Q: What does BEEF-vdW give for PbRh₅ (space group Cmmm) (remark: doubtful: it includes the strain energy of another functional's geometry)?
A: The formation energy from the elements is 0.08 eV/atom.

Q: What does GGA-PBEsol give for Y2C3N6 (space group C2/m)?
A: The formation energy from the elements is -0.88 eV/atom.

Task: estimate the SevenNet-0 (machine-learned potential) result for Zn₂Ti₄ON (space group Amm2) (1 + 1 superlattice).
Answer: formation energy from the elements -1.22 eV/atom

Q: What does r²SCAN give for ScLuCs₂Te₄ (space group R-3m) (1 + 1 superlattice)?
A: The formation energy from the elements is -1.53 eV/atom.